1. gaseous Nb(OH)3Cl2: ωB97X-D3(BJ) μ 1.81 D